| Compound | Symmetry | System | Method | Remark | Result |
|---|---|---|---|---|---|
| amorphous oxide with a metal composition of In:Ga:Zn = 1:3:2 | - | O atom (bonded to 1 Ga and 3 Zn; 2.79 Å from the defect) at interstitial H (charge -1; as H on metal; nearest metals Ga at 1.6 Å, Ga at 2.4 Å, Zn at 2.4 Å, Ga at 2.8 Å and Zn at 2.9 Å) | r2SCAN | such values missed their lab check; a learned potential made the glass; usually not the lowest form at this charge; includes a lasting rearrangement of the glass | ¹⁷O quadrupole coupling constant (C_Q) -3.24 MHz; ηQ 0.82 |
| amorphous Ga-Zn-O with Ga:Zn = 2:1 | - | O atom (bonded to 2 Ga and 1 Zn; 3.01 Å from the defect) at an O vacancy (charge 0; the missing O was bonded to 3 Ga; nearest metals Ga at 1.6 Å, Ga at 1.7 Å, Ga at 2.4 Å, Ga at 2.8 Å and Zn at 3.1 Å) | r2SCAN | not checked against measurements; a learned potential made the glass; includes a lasting rearrangement of the glass; with the core hole its sign may differ | initial-state O 1s core-level binding energy shift relative to the O average in the defect-free film -0.56 eV; initial-state contribution to the O 1s binding energy shift, referenced to the same atom with no defect present -0.16 eV |
| reaction Ru(C2H5)Cp(CO)2* → RuCp(CO)2* + C2H5* on Ru(0001) | - | - | harmonic transition-state theory on RPBE//rev-vdW-DF2 | - | log10 of the rate constant of the forward reaction in s⁻¹ at 200 °C 7.1; log10 of the rate constant of the forward reaction in s⁻¹ at 300 °C 8.1; log10 of the rate constant of the forward reaction in s⁻¹ at 400 °C 8.9; log10 of the reverse reaction rate per site in s⁻¹ at unit coverages and 300 °C -3.4; log10 of the reaction probability per gas-surface collision at 300 °C -8.5 |
| amorphous oxide with a metal composition of In:Ga:Zn = 1:1:2 | - | O atom (bonded to 2 In and 2 Zn at 1.94 to 2.24 Å), sample 5, generated by quenching, no defect introduced | LAK on r²SCAN geometries | such values missed their lab check; a learned potential made the glass | ¹⁷O quadrupole coupling constant (C_Q) 2.84 MHz |
| interstitial F in amorphous In-Zn oxide (In:Zn = 2:1) | - | charge -1, as a fluoride ion, with F bonded to In at 2.17 Å, In at 2.19 Å, In at 2.50 Å | r2SCAN | a learned potential made the glass | maximum harmonic wavenumber ν̃_max of the defect atoms, host held fixed 378 cm^-1; Bader charge on that F atom -0.80 e |
| gaseous SiH(SH) | - | name: hydrido(sulfanyl)silicon | CCSD(T)//ωB97X-D3(BJ) | not checked against measurements | first vertical ionization energy 9.21 eV; adiabatic IE 8.84 eV; EA (vertical) 0.60 eV; adiabatic EA 0.80 eV; E(neutral) − E(anion) at the anion's equilibrium geometry 0.88 eV |
| free-standing (100) slab of polar orthorhombic (Pca21) HfO2 with 6 cation layers | - | clean slab at +1.5% equibiaxial strain, polar axis along [001] | r²SCAN on r²SCAN+rVV10 geometries | not checked against measurements | parent-crystal energy at the film's strain, referenced to the bulk monoclinic P21/c phase at zero strain 76.3 meV per cation |
| the Ti adatom on Si/Ti-terminated FeB-type TiSi(101) | - | ideal cut, lowest-energy termination | PBEsol | not checked against measurements; uses lower magnetic states in which it wasn't relaxed | E_f,eff (300 °C, stoichiometric bulk reference) 0.62 eV |
| amorphous Si2N2O with 1.7 NH2, 3.4 OH and 3.4 NH per nm² | - | reaction N-H* + SnCl4 → N-SnCl3* + HCl, 1.18 nm² cell, gas at 10 Pa | transition-state theory on r²SCAN+rVV10 | this method missed its lab check on sticking probabilities; a higher saddle may lie on the way; an upper limit; its edge-sharing tetrahedra may be unusually reactive; one patch of a glass that a learned potential made; the slab has a lower form | base-10 logarithm of the per-site net rate in s⁻¹ at 150 °C, assuming no competing reactions 1.2; base-10 logarithm of the per-site net rate in s⁻¹ at 250 °C, assuming no competing reactions 2.2; base-10 logarithm of the per-site net rate in s⁻¹ at 350 °C, assuming no competing reactions 2.2; base-10 logarithm of the per-site net rate in s⁻¹ at 450 °C, assuming no competing reactions 2.0 |
| free-standing (01-12)-cut membrane of corundum-structured Al2O3 (R-3c) comprising 8 cationic layers | - | indexed in a 4.8 × 4.8 × 13.0 Å basis, double-sided HCl adsorption, 1 per side per 24 Å² cell | r²SCAN+rVV10 | not checked against measurements | mean d(M–OH) for surface OH bonded to 3 cations 1.95 angstrom; average Bader charge on surface OH groups coordinated to 3 metal atoms -0.90 e |
| alpha-quartz SiO2 | - | P–P complex (P_Si–P_Si), charge +1, spin 1/2, about C1 symmetry, nucleus: O with 1 P at 1.57 Å and 1 Si at 1.65 Å, 1.57 Å from the atom with the most spin | HSE06 | this charge is never the stable one | ¹⁷O HFC principal value Aii (lowest in magnitude) -22.3 MHz; intermediate-magnitude principal value of the ¹⁷O hyperfine tensor -22.8 MHz; largest-magnitude principal value of the ¹⁷O hyperfine tensor -44.5 MHz; core-polarisation term of the isotropic ¹⁷O HFCC 5.05 MHz |
| La in place of Hf at the 180° domain wall on (010) in polar orthorhombic (Pca21) HfO2 | - | with the tetragonal pattern kept and the polar layers in register, charge -1, defect at (0, 0, 0) of the non-polar parent's cell, one defect per 53 Å² of wall, wall moving with oxygen staying in its cation tetrahedron | LDA on r²SCAN+rVV10 geometries | not checked against measurements; no true barrier, as the top lies below an end in this method; uncorrected for its images' field, which can attract the wall | domain-wall step barrier through the defect, easier direction -0.011 eV; energy barrier for the domain wall to step through the defect in the harder direction 0.482 eV |
| cubic Ta | Im-3m | (112)[-1-11] shear at a constant hydrostatic pressure of 8 GPa, other stress components relaxed, stress and strain relative to the hydrostatic state | r2SCAN | - | minimum phonon frequency over q-points commensurate with a small supercell at a shear strain of 10.5% (excluding acoustic modes at Γ, imaginary given as negative) 1.37 THz; minimum phonon frequency over q-points commensurate with a small supercell at a shear strain of 14% (excluding acoustic modes at Γ, imaginary given as negative) 0.89 THz |
| the gas-phase ligand exchange SiH2Cl2 + AlI3 → SiHCl2I + AlHI2 | - | - | ωB97M-V//ωB97X-D3(BJ) | not checked against measurements | enthalpy barrier at 298 K with respect to the free reactants on the singlet potential energy surface 75.0 kJ mol⁻¹ |
| InGaZnO4 quenched into the amorphous state at 3 K ps⁻¹ | - | O atom (bonded to 2 In and 2 Zn; 2.80 Å from the defect) at an O vacancy holding two H (charge 0; as two H on metals; the missing O was bonded to 2 In and 1 Zn; nearest metals In at 2.0 Å, In at 2.1 Å, Zn at 2.2 Å, Ga at 2.9 Å and Zn at 3.3 Å) | HSE06 on r²SCAN geometries | such values missed their lab check; a learned potential made the glass | ¹⁷O quadrupole coupling constant (C_Q) -2.76 MHz |
| amorphous In-Ga-O (In:Ga = 1:2) | - | - | r2SCAN | a learned potential made the glass; sensitive to soft modes | ionic part of the static dielectric constant 9.2 |
| gaseous NiCp(OH) | - | name: (cyclopentadienyl)(hydroxo)nickel | binary-encounter-Bethe (BEB) theory on Hartree-Fock orbitals with an ωB97M-V threshold | not checked against measurements; its ionization threshold is unsure; Hartree-Fock's electronic state may differ from DFT's | σ_ion (total, electron impact, 70 eV) 14.2 Å²; σ_ion (total, electron impact, 100 eV) 14.3 Å²; σ_ion (total, electron impact, 200 eV) 12.1 Å²; σ_ion (total, electron impact, 500 eV) 7.54 Å²; σ_ion (total, electron impact, 1000 eV) 4.72 Å² |
| amorphous-phase TiO2 | - | one He atom, in the ring of 6 Ti and 6 O forming one cell's limiting constriction, whose centre lies 1.34 Å from the nearest atom of the undistorted network, shortest contact 2.02 Å for He···O | r²SCAN+rVV10 | not checked against measurements; a learned potential made the glass; bonds of the glass change | ETS − E_gas for permeation (TS: highest point of the easiest path through the glass, gas: free-gas reference state) 1.47 eV; migration barrier from the lowest-energy site to the highest saddle point on the most favorable path through the glass 1.39 eV; ZPE correction to the activation energy of permeation 0.07 eV |
| bare Ge(100) with tilted surface dimers in a p(2×2) arrangement | - | etch step (*Ge)2(*GeCl)GeCl → the surface without it + GeCl2(g) (GeCl2 leaving, with its neighbour's Cl; once the site has reacted with 1 Cl2), periodic surface cell, 1.28 nm² in area | RPBE//r²SCAN+rVV10 | not checked against measurements; for the first to leave a perfect terrace; it's only for a move to another site; other bonds change too | reaction energy excluding product desorption 1.56 eV |
| rearranged bare β-Ga2O3(010) after HCl adsorption to a coverage of 10.2 nm⁻² | - | removal of one surface atom as GaCl3(g), periodic surface cell, 1.37 nm² in area | HSE06//r²SCAN+rVV10 | not checked against measurements; a rebuilt layer, which a real surface needn't reach; an upper bound | E_removal (easiest site found, any ligands from the surface) 0.88 eV |
| polar orthorhombic (Pca21) ZrO2 with Lu on 12.5% of the cation sites and Nb on 12.5% of the cation sites | - | stress-free, one quasi-random Zr24Lu4Nb4O64 cell, uniform polarization reversal with the polar and spacer layers swapping roles | r2SCAN | not checked against measurements; another path to the same state is lower | ferroelectric switching barrier 55.3 meV per formula unit |
| bare (010) surface of NiSi (space group Pnma, b < a and b < c) | - | C atom (bonded to O and Mo, and to Si and Ni of the surface) of intact adsorbed Mo(CO)6, surface concentration Γ = 0.89 nm⁻² | r²SCAN+rVV10 | the thin slab distorts; the surface is metastable, as it has a lower form; at best metastable, as a reacted form is lower; a bond of the surface opens | C–O bond length 1.36 angstrom; C–Mo bond length 2.28 angstrom; C–Si bond length to the surface 1.83 angstrom; C–Ni bond length to the surface 2.02 angstrom; height z (z = 0 at the top heavy atom of the adsorbate-free surface) 1.3 angstrom |
| beta-Si3N4 | - | Pd-on-Si substitution (Pd_Si), lowest-energy structure taken separately for each charge | HSE06 | the spin is unsure; the supercell may bias an open shell's anisotropy; not checked against measurements | E_f(strained) − E_f(unstrained) for q = -1 at EF = E_VBM, hydrostatic ΔV/V0 = -1.5% 283 meV; E_f(strained) − E_f(unstrained) for q = -1 at EF = E_VBM, hydrostatic ΔV/V0 = +1.5% -281 meV; change in defect formation energy at -2% biaxial strain in the (001) plane for charge state -1, with the Fermi level at the VBM 488 meV; change in defect formation energy at +2% biaxial strain in the (001) plane for charge state -1, with the Fermi level at the VBM -565 meV; ΔE_form (-1% strain, uniaxial stress ∥ [100], q = -1, EF at VBM, most stable orientation) 24 meV; ΔE_form (+1% strain, uniaxial stress ∥ [100], q = -1, EF at VBM, most stable orientation) -124 meV |
| gaseous HfF(OH)3⁺ | - | doublet, cation of: fluorotrihydroxohafnium | ωB97X-D3(BJ) | - | zero point energy (ZPE) 1.088 eV; lowest harmonic wavenumber ν̃_min 82 cm^-1; max. harmonic vib. freq. 3934 cm^-1 |
| clean RuAl(110) surface | - | F atom (bonded to W, and to Al of the surface; F-W 2.18 Å, F-surface Al 1.86 Å; one of 2 alike) of intact adsorbed WF6, surface concentration Γ = 1.00 nm⁻² | r²SCAN ΔSCF on r²SCAN+rVV10 geometries | its lab check passed, but had no case like this; partly dissociated, with a bond stretched by over 18%; at best metastable, as a reacted form is lower | F 1s XPS peak position on a Fermi-referenced binding-energy scale calibrated with one measured line 684.55 eV |
| dissociative attachment process e + SiFClI2 → Cl + SiFI2⁻ in the gas phase | - | - | ωB97M-V//ωB97X-D3(BJ) | not checked against measurements | thermochemical threshold at 0 K 1.37 eV |
| gas-phase dissociation Si(NEt2)(OMe)2⁺ → Si(NEt2)(OMe)⁺ + OCH3 | - | - | ωB97M-V//ωB97X-D3(BJ) | not checked against measurements | energy of dissociation at 0 K 5.10 eV |
| otherwise H-covered 4H-SiC(000-1) with bilayer steps | - | reaction SiCl2(g) + CH3* → CH2(SiHCl2)* (insertion in a surface bond) at a surface Si atom at a step's edge, a neighbouring Si bears H, 2.62 nm² cell | r²SCAN+rVV10 | not checked against measurements | energy of adsorption before reaction, with negative values for bound states -0.71 eV; reaction energy relative to the separated reactants -1.97 eV |
| bare TiN(100) versus amorphous SiO2 with 4.1 OH per nm² | - | initial uptake of RuO4 after the inhibitor (dimethylamino)trimethylsilane (100 Pa; a full layer wherever it stays), 10 Pa precursor partial pressure | transition-state theory on rev-vdW-DF2//r²SCAN+rVV10 (no better than guessing on published processes) | this method missed its lab check on sticking probabilities; first steps on ideal surfaces, not a film's selectivity; one patch of a glass that a learned potential made; the slab has a lower form; this approach missed its lab check on selectivity; uptake on SiO2 may be too high; uptake on TiN(100) may be too high | log10 of the uptake rate on TiN(100) over that on SiO2 at 150 °C 13.8; log10 of the uptake rate on TiN(100) over that on SiO2 at 250 °C 12.8 |
| gaseous Sb(CF3)3 | - | name: tris(trifluoromethyl)antimony | ωB97M-V//ωB97X-D3(BJ) | - | cation relaxation energy (E_relaxed − E_neutral geometry) -0.72 eV; negative-ion energy change on relaxing from the neutral's geometry -1.11 eV |
| cubic NbN | Fm-3m | under (001)[110] shear, all other stress components relaxed | r2SCAN | in r2SCAN the structure is unstable, or nearly so, even before it's strained | relative change in shear-plane spacing at 38.5% shear strain 1.4 %; relative change in shear-plane spacing at 42% shear strain 1.9 %; relative change in shear-plane spacing at 43.7% shear strain 2.4 %; relative change in shear-plane spacing at 45.5% shear strain 2.8 % |
| delta-Pd2Al3 | P-3m1 | - | rev-vdW-DF2 | counts from a falsely ferromagnetic state of an element | formation energy per atom -0.77 eV atom⁻¹ |